Simulation summary

[LAK on r2SCAN geometries] a-InGaZnO (In:Ga:Zn = 1:4:1), O atom (bonded to 2 In, 1 Ga and 1 Zn; 3.56 Å from the defect) at an O vacancy (charge 0; the missing O was bonded to 3 Ga; nearest metals Ga at 1.5 Å, Ga at 1.7 Å, Ga at 2.5 Å, Ga at 3.3 Å and Ga at 3.5 Å) (remark: such values missed their lab check; a learned potential made the glass; the sign means little, as η is near 1): C_Q(¹⁷O) = -2.13 MHz
[DD-PBE0 on HSE06 geometries] hexagonal GaN, nearest-neighbor F_i–Mn_Ga pair, charge +1, spin 1, about Cs symmetry, nucleus: Ga with 4 N at 1.92 to 1.97 Å, 3.22 Å from the atom with the most spin, mean of 2 alike (remark: may be spin-contaminated; the isotropic part lacks core polarization): A_iso(⁶⁹Ga) = 30.6 MHz, b(⁶⁹Ga) (axial hf term, A∥ = a + 2b) = 0.74 MHz
[RPBE//rev-vdW-DF2] surface-bound CH3N(CH)CH2CH2N(CH3)CH3 on aluminum-terminated Ni2Al3(10-11) (remark: the same calculation in rev-vdW-DF2 missed its lab check): formation energy referenced to gas-phase CH4, NH3 and H2 = 7.39 eV
[TASK on r2SCAN geometries] InAs:Ti (F-43m, N_Ti = 5.6×10²⁰ cm⁻³, 3.12% of In sites), neutral dopants repeated periodically, r2SCAN-rVV10 lattice constants of the undoped host, site symmetry -42m, SOC neglected (remark: not checked against measurements; another form is close in energy, and other methods may prefer it; other states lie between the host-like edges): calculated dopant-induced band-gap change ΔEg between host-derived band edges = 0.196 eV
[r2SCAN] a-InGaZnO (In:Ga:Zn = 3:1:1), O atom (bonded to 1 In, 1 Ga and 1 Zn; 2.78 Å from the defect) at an O vacancy (charge +2; the missing O was bonded to 2 In and 2 Zn; nearest metals In at 2.0 Å, In at 2.2 Å, Zn at 2.6 Å, Zn at 2.9 Å and Zn at 3.1 Å) (remark: not checked against measurements; a learned potential made the glass; includes a lasting rearrangement of the glass; without the cell's charged background, about 0.2 eV higher per unit of positive charge; with the core hole its sign may differ): O 1s XPS binding energy shift (initial-state approximation) referenced to the mean of all O sites in the defect-free film = -0.11 eV, O 1s binding energy shift in the initial-state approximation, relative to the same atom without the defect = 0.45 eV
[harmonic transition-state theory on r2SCAN+rVV10//rev-vdW-DF2] the reaction Si3H8* → SiH3SiH2* + SiH3* on Co/Si-terminated CoSi(100) precovered with 2.6 acac per nm², 1.56 nm² cell, acac: acetylacetonate (remark: the same calculation in rev-vdW-DF2 missed its lab check on clean surfaces' barriers; an adsorbate has partly split; it may split as it lands; the slab's lower magnetic state isn't used): 200 °C forward rate constant, log10(k/s⁻¹) = 0.8, 300 °C forward rate constant, log10(k/s⁻¹) = 2.8, 400 °C forward rate constant, log10(k/s⁻¹) = 4.3
[HSE06-D3(BJ)//r2SCAN+rVV10] six-coordinate site of α-AlF3(01-12), reaction Al* + 3 F* + Zn(C2H5)2(g) → Al vacancy + AlF2(C2H5)(g) + ZnF(C2H5)(g) at a top Al atom (originally bonded to 6 F), cell area 1.92 nm² (remark: r2SCAN+rVV10 missed its lab check on which materials etch): overall reaction energy, normalised to the number of atoms removed = 5.82 eV
[r2SCAN] O diffusion along the Σ11 (113)[1-10] symmetric tilt grain boundary in bcc Mo (remark: this method missed its lab check; the path in the bulk is nearly flat, and its top is unsure): activation energy in the easiest direction minus the bulk value = 0.64 eV, effective boundary activation energy with segregation, Qgb + E_seg, minus the bulk activation energy (lowest-Q direction) = -1.85 eV
[HSE06] α-Al2O3 (space group R-3c), Y on Al's site next to interstitial O, in its lowest form at each charge (remark: the supercell may bias an open shell's anisotropy; not checked against measurements): CTL (+2/+1) referenced to the valence band edge, cell volume changed hydrostatically by -1.5% = 0.169 eV, CTL (+2/+1) referenced to the valence band edge, cell volume changed hydrostatically by +1.5% = 0.290 eV, (+2/+1) charge transition level above the VBM at -2% biaxial strain in the (001) plane = 0.041 eV, (+2/+1) charge transition level above the VBM at +2% biaxial strain in the (001) plane = 0.237 eV, ε(+2/+1) − E_VBM for the lowest-energy orientation under [100] uniaxial stress at -1% strain = 0.189 eV, ε(+2/+1) − E_VBM for the lowest-energy orientation under [100] uniaxial stress at +1% strain = 0.254 eV
[r2SCAN molecular dynamics] F-terminated Si(100)-(2×1) (one F per dimer atom), one impact of a neutral 25 eV Kr atom, incident at 0° to the surface normal, trajectory 1.31 Å and 0.63 Å from two Si atoms at 2.5 Å and 3.9 Å below the top respectively, 0 K slab, depth zero at the host's highest atom and increasing inward (remark: one trajectory, not a mean): distance of the incident particle from the nearest target atom 54.2 fs into the simulation = 2.76 Å, distance of the incident particle from the nearest target atom 63.8 fs into the simulation = 2.44 Å, distance of the incident particle from the nearest target atom 76.8 fs into the simulation = 2.03 Å, distance of the incident particle from the nearest target atom 105.2 fs into the simulation = 2.12 Å, distance of the incident particle from the nearest target atom 258.2 fs into the simulation = 2.73 Å, distance of the incident particle from the nearest target atom 468.2 fs into the simulation = 2.34 Å
[r2SCAN ΔSCF on r2SCAN+rVV10 geometries] hydroxylated wurtzite ZnO(0001), with 5.6 bridging OH per nm², I atom (bonded to Si; accepting an H bond from O) of intact adsorbed SiH2I2, coverage 0.92 per nm² (remark: not checked against measurements; the slab has an unscreened polarization field; at best metastable, as a reacted form is lower; a bond of the surface opens): I 3d5/2 XPS chemical shift referenced to the I atom bonded to Si in the free SiH2I2 molecule = -4.83 eV, initial-state contribution to the I 3d5/2 core-level shift relative to I bonded to Si in gas-phase SiH2I2 = -3.42 eV, electronic relaxation part of the iodine 3d5/2 XPS shift, referenced to I attached to Si in SiH2I2 vapour = -1.41 eV
[HSE06 on r2SCAN geometries] amorphous In-Zn oxide (In:Zn = 1:5), O atom (bonded to 1 In and 3 Zn; 3.05 Å from the defect) at interstitial H (charge -1; as a hydroxyl; nearest metals Zn at 2.4 Å, Zn at 2.4 Å, Zn at 2.6 Å, Zn at 2.8 Å and In at 2.9 Å) (remark: such values missed their lab check; a learned potential made the glass; it may ionize in a larger cell; metals trap two of the electrons, and in HSE06 such forms are almost never as stable as charge +1): C_Q(¹⁷O) = -3.63 MHz
[PBEsol ΔSCF on r2SCAN+rVV10 geometries] bare (110) face of InAs, Cl atom (bonded to In of the surface) of the adsorbed product of the step HfCl4 → HfCl3* + Cl*, adsorbate coverage of 0.64 per nm² (remark: its lab check passed, but had no case like this; the product may have lower forms): binding energy Eb of the chlorine 2p3/2 level with respect to the vacuum level of the surface without adsorbates (calibrated to one measured line) = 202.44 eV
[HSE06 ΔSCF on r2SCAN geometries] low-density amorphous structure of InGaZnO4 at 4.75 grams per cubic centimetre, O atom (of those within 4 Å) whose 1s level changes most at an O vacancy (charge +2) (remark: not checked against measurements; a learned potential made the glass; some sites aren't minima in HSE06; some sites include a lasting rearrangement of the glass): 1-sigma scatter of the oxygen 1s core-electron binding energy shift (ΔCEBE) across 36 sites = 0.37 eV
[r2SCAN+rVV10] α-cristobalite SiO2(101) with 4.9 single Si-OH groups per nm², reaction O-Mn(EtCp)* + H2O + H2O → O-Mn(OH)* + EtCpH + H2O (co-reactant's ligand exchange; following O-H* + Mn(EtCp)2 → O-Mn(EtCp)* + EtCpH; the grafted Mn is bonded to one O and one OH of the surface), surface supercell of 1.63 nm²: Mn-O bond length of the newly formed bond in the product = 1.88 Å
[HSE06] Mg3CdTe4 (space group P-43m), interstitial Ti, an ordered alloy (remark: a lower state may be missing; a further charge may be stable; this method missed its lab check): lower end of the stable charge-state range = 0.00 e
[a collision-limit estimate on CCSD(T)//PBE0-D3(BJ)] gas-phase reaction [InMe2(OiPr)]2 → 2 InMe2(OiPr) (remark: not checked against measurements): log10 of an upper bound on the high-pressure rate constant in s⁻¹ at 200 °C = -2.8, log10 of an upper bound on the high-pressure rate constant in s⁻¹ at 300 °C = 1.4
[one-shot HSE06 on r2SCAN+rVV10 orbitals and geometries] slab model of the antipolar orthorhombic Pbca HfO2 (001) surface (free-standing, 6 cation layers), indexed to lattice parameters 10.0, 5.2 and 5.0 Å, clean slab, each 52 Å² surface cell containing 1 O vacancy and 2 Gd on outermost-layer Hf sites (remark: not checked against measurements; the k-mesh can miss a band edge; 4f levels left out): IE (dopant-side face) = 6.06 eV, E_vac − E_VBM at the far surface = 7.84 eV, electron affinity χ on the dopant side = 1.62 eV, far-side electron affinity = 3.40 eV, calculated band gap Eg (counting any surface states) = 4.44 eV
[PBEsol ΔSCF on r2SCAN+rVV10 geometries] surface-hydroxylated m-ZrO2(001) (7.5 OH_br/nm²), N atom (in C9H24N3Zr; bonded to 2 C and Zr, and to Zr of the surface) of the adsorbed product of the step O-H* + Zr(NEtMe)4 → O-Zr(NEtMe)3* + HNEtMe, adsorbate coverage of 0.93 per nm² (remark: its lab check passed, but had no case like this; the product may have lower forms): binding energy Eb of the nitrogen 1s level with respect to the vacuum level of the surface without adsorbates (calibrated to one measured line) = 402.72 eV
[rev-vdW-DF2] clean (101) facet of anatase-phase TiO2, ordered monolayer of the phosphonic acid C7H9O3P (R-PO(OH)2 → RPO3H* + H*, R = benzyl, H* on a surface anion), molecules packed at 3.45 per nm², 2 to a cell (remark: this kind of calculation missed its lab check): d_SAM (top uncoated-surface atom to top adsorbate atom, excl. H) = 7.2 Å
[r2SCAN on r2SCAN+rVV10 geometries] Cu(111) (clean surface), surface Cu atom (bonded to 9 Cu, and to B of the adsorbate; level with the adsorbate-free surface's top heavy atom; one of 2 alike) beside the adsorbed product of the step B2H6 → H* + B2H5* (B2H6 dissociates at its B-H bond), adsorbate coverage of 1.14 per nm² (remark: the product may have lower forms): Cu Bader charge (ground state) = 0.02 e, Cu Bader charge (core-hole state, incl. hole charge) = 0.52 e
[LDA on rescaled PBEsol geometries] Ir (space group Fm-3m), step edge parallel to [001] between (110) terraces, no reconstruction, monolayer-high, from the (320) vicinal surface with 6.8 Å wide terraces (remark: rough, as it depends on the slab's thickness; such dipoles came out smaller than the few measured ones): dipole moment per step-edge period μ_step (positive for a work function decrease) = 0.021 D
[ωB97M-V/SMD//B3LYP-D4] H2PO4⁻ attack on SiF3-OH in aqueous solution with Si–O bond cleavage, associative pathway, 3 additional explicit waters, etchant concentration 1 mol/L (remark: this method missed its lab check; the change with temperature is unreliable): activation free energy at 80 °C (largest rise from the reactants or any earlier minimum) = 42.9 kJ mol⁻¹, log10 of the per-bond transition state theory rate in s⁻¹ at 80 °C in 1 M etchant = 6.5, activation free energy at 160 °C (largest rise from the reactants or any earlier minimum) = 46.8 kJ mol⁻¹, log10 of the per-bond transition state theory rate in s⁻¹ at 160 °C in 1 M etchant = 7.3
[ωB97M-V/SMD//B3LYP-D4 with no outer waters] [Cd(C2H8N2)2(H2O)2]²⁺ dissolved in water, distorted octahedral, singlet, ligand bound by 4 amine N; ligand, in any protonation state: ethylenediamine: q_IAO(Cd) = 1.50 e, mean intrinsic atomic orbital charge per ethylenediamine ligand = 0.21 e, average intrinsic atomic orbital (IAO) charge per coordinated water molecule = 0.04 e, IAO partial charge of the most positively charged hydrogen atom = 0.423 e